crystal; space group; system; method; remark; formation energy [eV]
cubic AlPtNb6; #200; neutral Pt_Nb, 32-atom supercell, referenced to the pure elements; r²SCAN+SOC; doubtful: it includes the strain energy of another functional's geometry; -0.9
trigonal Pt2HfS2Se4; #156; neutral V_S (next to 3 Hf), 36-atom supercell, referenced to the pure elements; rVV10; -; 4.4
LaGaOSe2; Pca21; neutral O vacancy, 40-atom cell, from the pure elements; DFT-r2SCAN; -; 5.9
tetragonal SnZn3Ag12; #123; neutral Zn_Ag (site 5 of 5), 32-atom supercell, referenced to the pure elements; DFT-PBEsol; -; 0.0
triclinic Na2S2O7; #2; neutral V_O (site 7 of 7), 44-atom supercell, referenced to the pure elements; DFT-HSE06; -; 2.5
Rb4Fe2S5; P-1; neutral Rb vacancy (next to 6 S), 44-atom cell, from the pure elements; DFT-HSE06; "not the ground state; doubtful: it includes the strain energy of another functional's geometry"; 2.7
monoclinic In3Zn8La3; #12; neutral La_In (8-fold site), 28-atom supercell, referenced to the pure elements; optPBE-vdW; doubtful: it includes the strain energy of another functional's geometry; 0.8
tetragonal Al7Ag; #123; neutral V_Al (site 4 of 4), 32-atom simulation cell, Al-rich chemical potentials; DFT-HSE06; doubtful: it includes the strain energy of another functional's geometry; 0.6
monoclinic ordered Mg0.2Cd0.8Se0.4Te0.6; #8; neutral V_Cd (next to 4 Te), 30-atom supercell, referenced to the pure elements; DFT-r2SCAN; -; 2.9
Y2Co2Ga; P4/mbm; neutral Co-on-Ga antisite, 30-atom cell, from the pure elements; DFT-HSE06; doubtful: it includes the strain energy of another functional's geometry; 0.8
Ti2Fe3Sb2; R3m; neutral H interstitial, 28-atom cell, from the pure elements; rMS-RPBEl; doubtful: it includes the strain energy of another functional's geometry; 1.0
tetragonal Ni4CoFeS8; #119; neutral Co_i, 28-atom supercell, referenced to the pure elements; MACE-MPA-0 (machine-learned potential); -; 0.1
hexagonal Rh6YSi4; #187; neutral V_Rh (4-fold site), 33-atom supercell, referenced to the pure elements; r²SCAN-L; doubtful: it includes the strain energy of another functional's geometry; 1.8
cubic CoRb3H6; #225; neutral V_Rb (12-fold site), 40-atom supercell, referenced to the pure elements; DFT-r2SCAN; doubtful: it includes the strain energy of another functional's geometry; 2.2
hexagonal ZnV4C2S; #187; neutral Zn_C, 32-atom supercell, referenced to the pure elements; DFT-PBEsol; -; 4.9
Pt7Ag5; C2/m; neutral Pt vacancy (next to 6 Ag and 6 Pt), 36-atom cell, Ag-rich; r²SCAN+rVV10; -; 1.7